Relaxed structures from a DFT study of an ordered monolayer of the carboxylic acid C13H26O2 (R-COOH → RCOO* + ½ H2, R = dodecyl) on bare NiAl(110)

They can include metastable forms, forms that only their symmetry keeps from distorting, and reference structures, such as a clean host or a free molecule. Many lattices were held, and may come from another functional. Learned potentials proposed many of the starting structures, and made any amorphous part.

A slab (8 Al, 13 C, 25 H, 8 Ni and 2 O atoms), relaxed in rev-vdW-DF2 with the first 8 atoms held:
56
Lattice="5.7149 0 0 0 4.0411 0 0 0 42" pbc="T T F"
Al 1.429 0 1
Al 4.286 0 1
Ni 0 2.021 1
Ni 2.857 2.021 1
Ni 0 0 3.021
Ni 2.857 0 3.021
Al 1.429 2.021 3.021
Al 4.286 2.021 3.021
Al 1.421 0.002 5.007
Al 4.294 0.003 5.021
Ni 0.002 2.021 5.05
Ni 2.855 2.023 5.094
Ni 0.02 0.009 6.907
Ni 2.84 0.004 6.852
Al 4.304 2.039 7.314
Al 1.416 2.037 7.385
O 4.005 1.937 9.187
O 1.748 1.917 9.268
C 2.9 1.798 9.815
H 4.694 0.151 11.088
C 2.963 1.429 11.277
H 2.201 0.645 11.443
H 5.073 1.799 11.562
C 4.351 0.981 11.734
H 2.612 2.302 11.862
H 0.455 3.39 13.003
C 4.382 0.55 13.199
H 3.685 3.746 13.357
H 0.753 1.005 13.545
C 0.066 0.146 13.668
H 4.005 1.371 13.841
H 1.932 2.547 14.917
C 0.113 3.705 15.117
H 5.154 2.835 15.239
H 2.189 0.161 15.479
C 1.518 3.328 15.587
H 5.421 0.453 15.779
H 3.396 1.691 16.844
C 1.563 2.829 17.03
H 0.9 1.949 17.137
H 3.63 3.348 17.41
C 2.968 2.467 17.511
H 1.139 3.606 17.697
H 4.837 0.829 18.791
C 3.003 1.968 18.955
H 2.342 1.086 19.054
H 5.067 2.491 19.345
C 4.404 1.61 19.449
H 2.569 2.742 19.617
H 0.568 4.016 20.731
C 4.433 1.12 20.897
H 3.762 0.247 20.997
C 0.121 0.75 21.377
H 0.793 1.623 21.356
H 4.01 1.902 21.555
H 0.11 0.36 22.407

A slab (8 Al, 13 C, 25 H, 8 Ni and 2 O atoms), relaxed in rev-vdW-DF2 with the first 8 atoms held:
56
Lattice="-2.8575 4.0411 0 -2.8575 -4.0411 0 0 0 42" pbc="T T F"
Ni -2.857 -2.02 1
Al -4.286 0 1
Al -1.429 0 1
Ni -2.857 2.021 1
Al -1.429 -2.021 3.021
Ni -2.857 0 3.021
Ni 0 0 3.021
Al -1.429 2.021 3.021
Ni -2.853 -2.025 5.035
Al -4.282 -0.005 5.011
Al -1.43 -0.004 5.018
Ni -2.858 2.019 5.138
Ni -2.85 -4.024 6.885
Ni -2.863 -0.042 6.896
Al -4.293 1.998 7.389
Al -1.421 1.989 7.363
O -1.725 2.126 9.235
O -3.985 2.148 9.269
C -2.843 2.308 9.83
H -3.692 -0.397 11.134
H -0.512 -0.259 11.22
C -2.822 2.818 11.247
C -4.28 -1.029 11.825
H -3.75 -2 11.854
H -3.441 2.148 11.871
H -2.291 0.389 13.118
C -4.303 -0.408 13.22
H -4.822 0.572 13.176
C -2.907 -0.217 13.811
H -2.4 -1.201 13.876
H -4.91 -1.034 13.902
H -0.892 1.216 15.078
H -3.414 1.424 15.126
C -2.911 0.438 15.191
C -1.511 0.622 15.779
H -1.012 -0.365 15.854
H -3.527 -0.166 15.886
H -2.349 -1.975 17.044
H -2.01 2.281 17.073
C -1.513 1.293 17.151
C -2.973 -2.565 17.743
H -5.335 0.487 17.825
H -2.135 0.701 17.85
H -0.958 -1.123 19.035
H -3.473 -0.9 19.029
C -2.983 -1.891 19.114
C -1.591 -1.717 19.723
H -3.616 -2.478 19.807
H -3.957 1.334 19.802
H -5.277 -0.293 21.038
H -2.099 -0.062 21.014
C -1.609 -1.051 21.099
C -3.072 3.156 21.703
H -2.244 -1.644 21.783
H -2.586 2.178 21.852
H -3.108 3.664 22.679

A slab (8 Al, 13 C, 25 H, 8 Ni and 2 O atoms), relaxed in rev-vdW-DF2 with the first 8 atoms held:
56
Lattice="5.7149 0 0 0 4.0411 0 0 0 42" pbc="T T F"
Al 1.429 0 1
Al 4.286 0 1
Ni 0 2.021 1
Ni 2.857 2.021 1
Ni 0 0 3.021
Ni 2.857 0 3.021
Al 1.429 2.021 3.021
Al 4.286 2.021 3.021
Ni 0.002 2.018 5.045
Al 1.419 4.037 5.011
Al 4.292 4.037 5.02
Ni 2.854 2.016 5.095
Ni 0.01 4.028 6.909
Ni 2.841 4.034 6.854
Al 4.299 1.999 7.328
Al 1.409 2 7.379
O 3.994 2.107 9.202
O 1.736 2.119 9.263
C 2.883 2.251 9.819
H 4.721 3.834 11.112
C 2.926 2.646 11.275
H 2.198 3.47 11.398
H 5.005 2.184 11.644
C 4.317 3.04 11.768
H 2.51 1.807 11.868
H 0.451 0.585 13.062
C 4.32 3.51 13.222
H 3.658 0.35 13.332
H 0.657 2.971 13.65
C 0.004 3.863 13.73
H 3.882 2.726 13.872
H 1.89 1.422 15.012
C 0.023 0.336 15.17
H 5.095 1.234 15.249
H 2.067 3.81 15.607
C 1.426 0.669 15.68
H 5.277 3.62 15.836
H 3.314 2.273 16.968
C 1.444 1.191 17.117
H 0.805 2.092 17.189
H 3.485 0.617 17.559
C 2.846 1.519 17.632
H 0.976 0.439 17.784
H 4.723 3.125 18.939
C 2.857 2.035 19.071
H 2.217 2.935 19.143
H 4.899 1.465 19.514
C 4.256 2.363 19.594
H 2.387 1.28 19.732
H 0.429 3.968 20.901
C 4.265 2.867 21.038
H 3.613 3.758 21.115
H 0.603 2.318 21.538
C 5.667 3.207 21.543
H 3.808 2.102 21.694
H 5.646 3.603 22.571

A slab (20 Al, 26 C, 50 H, 20 Ni and 4 O atoms), relaxed in rev-vdW-DF2 with the first 20 atoms held:
120
Lattice="2.8575 8.0821 0 -5.7149 4.0411 0 0 0 42" pbc="T T F"
Ni -2.857 2.021 1
Ni 0 2.021 1
Al -4.286 4.041 1
Al -1.429 4.041 1
Al 1.429 4.041 1
Ni -2.857 6.062 1
Ni 0 6.062 1
Al -1.429 8.082 1
Al 1.429 8.082 1
Ni -2.858 10.103 1
Ni 0 0 3.021
Al -1.429 2.021 3.021
Ni -2.857 4.041 3.021
Ni 0 4.041 3.021
Al -4.286 6.062 3.021
Al -1.429 6.062 3.021
Al 1.429 6.062 3.021
Ni -2.857 8.082 3.021
Ni 0 8.082 3.021
Al -1.429 10.103 3.021
Al -4.296 4.038 5.034
Al -1.421 4.04 5.022
Al 1.417 4.04 5.009
Ni -0.008 6.055 5.022
Al -1.424 8.08 5.036
Al 1.434 8.077 5.008
Ni -2.854 10.107 5.021
Ni -2.843 2.013 5.126
Ni -0.006 2.018 5.071
Ni -2.866 6.066 5.126
Ni -2.842 4.036 6.877
Ni 0.003 4.021 6.927
Ni -2.888 8.094 6.878
Ni 0.04 8.06 6.897
Ni 2.823 8.087 6.932
Al 1.424 6.047 7.189
Al -1.467 10.089 7.318
Al -1.424 2.021 7.442
Al -4.303 6.027 7.372
Al -1.388 6.048 7.36
O -3.934 6.148 9.233
O -1.682 6.307 9.23
O -1.212 10.076 9.192
O -1.82 2.158 9.315
C -2.985 2.189 9.846
C -2.821 6.431 9.802
H -3.761 8.88 10.578
H -4.38 4.23 10.865
H 0.777 3.595 11.005
C -2.879 6.999 11.194
C -3.121 2.529 11.31
C -3.97 8.075 11.308
H -2.414 10.874 11.333
H -1.883 7.395 11.449
H -2.197 3.041 11.626
C -4.37 3.382 11.573
H -3.095 6.174 11.899
H -0.308 9.662 11.881
H 0.656 6.453 12.128
H 0.177 1.662 12.446
H -0.448 5.149 12.571
C -4.072 8.657 12.714
C 0.509 5.631 12.856
H 1.998 8.404 12.936
C -4.459 3.913 13.002
H -3.113 9.136 12.996
C 0.086 0.841 13.185
H -3.514 4.424 13.275
H -4.224 7.837 13.444
H -0.637 8.026 13.734
H -1.7 11.153 13.716
H -1.027 3.255 14.041
H -1.709 6.696 14.189
C 0.397 6.199 14.27
H -2.11 1.938 14.509
H 1.351 6.691 14.544
C -0.752 7.189 14.453
C -0.006 1.427 14.593
C -1.15 2.427 14.767
H -4.762 5.96 14.851
H 0.275 5.365 14.989
H -0.125 0.604 15.326
H -1.891 9.57 15.35
H -2.264 4.832 15.653
H -2.953 8.234 15.804
C -0.844 7.749 15.872
H -3.34 3.506 16.108
H 0.111 8.247 16.132
C -1.998 8.732 16.067
C -1.237 3 16.181
H -0.276 3.489 16.439
C -2.382 3.995 16.371
H -0.951 6.912 16.588
H -1.352 2.169 16.905
H -3.167 11.096 16.972
H -3.52 6.376 17.266
H 1.508 5.7 17.424
C -2.09 9.289 17.487
H -4.581 5.039 17.719
H -1.143 9.802 17.742
C -3.259 10.253 17.686
C -2.473 4.554 17.791
C -3.628 5.538 17.983
H -1.518 5.05 18.055
H -2.182 8.45 18.204
H -2.584 3.717 18.508
H 1.211 8.554 18.608
H 0.89 3.87 18.884
C 2.358 6.765 19.108
H 0.214 7.172 19.112
C 1.164 7.699 19.304
H -0.144 2.514 19.382
C -3.726 6.097 19.402
H -2.42 11.34 19.355
C 0.815 3.019 19.582
H -2.778 6.608 19.659
H -3.424 9.963 19.821
H -3.82 5.259 20.118
H 1.124 8.102 20.328
H 0.774 3.426 20.604

A slab (20 Al, 26 C, 50 H, 20 Ni and 4 O atoms), relaxed in rev-vdW-DF2 with the first 20 atoms held:
120
Lattice="-8.5724 8.0821 0 -2.8575 -4.0411 0 0 0 42" pbc="T T F"
Ni -2.857 -2.02 1
Al -4.286 0 1
Al -1.429 0 1
Ni -8.572 2.021 1
Ni -5.715 2.021 1
Ni -2.858 2.021 1
Al -10.001 4.041 1
Al -7.144 4.041 1
Al -4.286 4.041 1
Ni -8.572 6.062 1
Al -4.286 -2.021 3.021
Al -1.429 -2.021 3.021
Ni -5.715 0 3.021
Ni -2.857 0 3.021
Ni 0 0 3.021
Al -7.144 2.021 3.021
Al -4.286 2.021 3.021
Ni -8.572 4.041 3.021
Ni -5.715 4.041 3.021
Al -7.144 6.062 3.021
Ni -8.582 2.003 5.037
Ni -5.749 1.993 5.001
Al -9.978 4.049 5.009
Al -7.132 4.029 5.03
Al -4.321 4.019 5.003
Ni -2.842 -2 5.115
Al -4.279 -0.007 5.078
Al -1.43 0 5.065
Ni -2.84 2.01 5.128
Ni -8.543 6.06 5.119
Ni -5.851 -0.016 6.908
Ni -8.546 4.002 6.907
Ni -11.34 4.053 6.896
Ni -2.83 0.009 7.037
Ni -5.735 4.04 6.971
Al -4.378 2.011 7.117
Al -7.155 2.017 7.21
Al -4.251 -2.05 7.284
Al -9.942 6.061 7.31
Al -7.102 6.064 7.411
O -3.262 0.285 8.982
O -4.346 -1.682 9.116
O -9.717 6.002 9.197
O -7.457 5.956 9.281
C -4.046 -0.514 9.575
C -8.612 5.808 9.817
H -4.592 2.037 10.326
H -5.861 -0.188 10.543
C -4.792 -0.053 10.802
H -8.798 4.167 11.07
C -4.534 1.389 11.221
C -8.671 5.261 11.215
H -2.188 -2.378 11.55
H -4.602 -0.769 11.623
H -1.072 -0.157 11.591
H -3.503 1.493 11.605
H -7.686 5.408 11.686
H -6.567 1.774 11.836
H -5.377 3.982 11.817
C -9.8 5.816 12.082
C -5.547 1.873 12.258
C -1.005 -0.809 12.486
C -5.329 3.318 12.703
H -8.547 7.385 12.876
H -9.87 5.195 12.995
H -5.523 1.21 13.146
H -4.306 3.428 13.113
H -4.62 -2.259 13.186
H -3.025 -0.409 13.161
H -9.01 1.861 13.33
H -7.367 3.665 13.338
C -1.993 -0.336 13.552
C -6.345 3.784 13.746
C -1.738 1.085 14.046
C -6.146 5.226 14.209
H -1.95 -1.031 14.414
H -3.571 -2.889 14.459
H -6.299 3.112 14.626
H -5.383 -0.376 14.743
H -7.997 1.291 14.658
H -3.768 1.475 14.685
H -9.882 3.772 14.85
H -8.208 5.594 14.757
C -2.744 1.545 15.1
C -7.203 5.687 15.212
C -5.357 -1.075 15.602
C -9.862 3.076 15.711
H -4.334 -1.002 16.018
H -2.72 0.843 15.957
H -7.204 4.998 16.08
H -6.16 1.492 16.246
H -8.852 3.173 16.153
H -4.535 3.324 16.235
H -0.49 -0.632 16.294
H -2.191 -2.441 16.404
C -6.371 -0.619 16.65
C -8.052 7.548 16.737
C -6.156 0.817 17.124
C -10.72 4.932 17.254
H -3.475 2.738 17.521
H -5.148 0.91 17.572
H -8.032 6.844 17.593
H -8.212 1.199 17.679
H -6.988 3.399 17.702
H -9.704 5.037 17.681
H -1.338 1.192 17.872
H -3.036 -0.589 18.006
C -7.204 1.294 18.128
C -3.184 -2.745 18.304
C -6.992 2.736 18.588
C -2.99 -1.324 18.827
H -7.201 0.626 19.011
H -5.987 2.83 19.038
H -3.14 -3.458 19.147
H -9.062 3.136 19.15
H -2.008 -1.211 19.314
H -3.765 -1.051 19.562
C -8.05 3.213 19.582
H -7.889 4.264 19.874
H -8.035 2.604 20.5

A slab (20 Al, 26 C, 50 H, 20 Ni and 4 O atoms), relaxed in rev-vdW-DF2 with the first 20 atoms held:
120
Lattice="-8.5724 8.0821 0 -2.8575 -4.0411 0 0 0 42" pbc="T T F"
Ni -2.857 -2.02 1
Al -4.286 0 1
Al -1.429 0 1
Ni -8.572 2.021 1
Ni -5.715 2.021 1
Ni -2.858 2.021 1
Al -10.001 4.041 1
Al -7.144 4.041 1
Al -4.286 4.041 1
Ni -8.572 6.062 1
Al -4.286 -2.021 3.021
Al -1.429 -2.021 3.021
Ni -5.715 0 3.021
Ni -2.857 0 3.021
Ni 0 0 3.021
Al -7.144 2.021 3.021
Al -4.286 2.021 3.021
Ni -8.572 4.041 3.021
Ni -5.715 4.041 3.021
Al -7.144 6.062 3.021
Al -1.386 0.03 5.023
Ni -8.596 2 5.049
Ni -5.756 1.975 5.037
Al -7.142 4.019 5.036
Al -4.355 4.015 4.976
Al -9.981 4.059 5.017
Ni -2.811 -1.965 5.082
Al -4.281 0.003 5.098
Ni -2.855 2.025 5.146
Ni -8.532 6.065 5.131
Ni -5.956 -0.044 6.867
Ni -8.564 4.012 6.916
Ni -11.354 4.093 6.918
Ni -2.684 0.058 6.955
Ni -5.747 4.01 6.986
Al -7.182 2.013 7.222
Al -4.379 1.956 7.214
Al -4.185 -1.951 7.263
Al -9.936 6.088 7.33
Al -7.111 6.065 7.408
O -3.68 0.766 8.721
O -4.364 -1.341 9.103
O -9.718 6.022 9.215
O -7.458 5.976 9.285
C -4.317 -0.111 9.433
C -8.61 5.859 9.835
H -4.888 2.47 10.233
H -6.167 0.277 10.286
C -5.11 0.358 10.618
C -4.819 1.778 11.093
H -8.761 4.292 11.19
C -8.668 5.397 11.263
H -4.998 -0.386 11.426
H -2.195 -2.251 11.525
H -1.068 -0.024 11.475
H -3.778 1.841 11.46
H -7.694 5.604 11.732
H -6.828 2.17 11.779
H -5.595 4.349 11.819
C -9.823 5.979 12.075
C -5.796 2.23 12.177
C -1.053 -0.625 12.407
C -5.531 3.649 12.675
H -8.62 7.595 12.849
H -3.107 -0.168 12.931
H -4.713 -2.025 12.995
H -5.76 1.527 13.033
H -9.91 5.407 13.017
H -4.493 3.722 13.053
C -2.101 -0.1 13.388
H -9.146 2.168 13.364
H -7.54 3.977 13.406
C -6.502 4.093 13.77
C -1.849 1.328 13.864
C -6.288 5.53 14.241
H -3.688 -2.648 14.291
H -2.129 -0.768 14.271
H -3.884 1.745 14.479
H -5.484 -0.118 14.572
H -6.416 3.409 14.636
H -8.138 1.586 14.69
H -8.348 5.905 14.784
C -2.864 1.8 14.904
H -9.995 4.075 14.852
C -7.344 5.999 15.241
C -5.461 -0.829 15.422
C -10 3.392 15.724
H -4.435 -0.771 15.831
H -2.858 1.093 15.758
H -6.229 1.736 16.108
H -4.63 3.583 16.077
H -7.35 5.318 16.114
H -8.999 3.488 16.186
H -2.316 -2.109 16.34
H -0.637 -0.289 16.252
C -6.462 -0.377 16.485
C -11.067 3.85 16.717
C -6.227 1.049 16.977
C -2.304 -2.799 17.208
H -3.567 2.967 17.345
H -5.216 1.125 17.419
H -8.276 1.446 17.552
H -7.005 3.628 17.581
H -8.216 7.204 17.587
H -9.871 5.387 17.66
H -4.364 -2.462 17.762
H -3.175 -0.215 17.868
C -7.264 1.526 17.994
C -3.363 -2.359 18.218
C -7.032 2.961 18.464
C -3.167 -0.927 18.711
H -7.262 0.849 18.87
H -6.031 3.036 18.925
H -9.1 3.401 19.003
H -3.351 -3.052 19.08
H -2.2 -0.814 19.227
H -3.961 -0.623 19.412
C -8.092 3.454 19.447
H -7.913 4.499 19.749
H -8.101 2.838 20.362
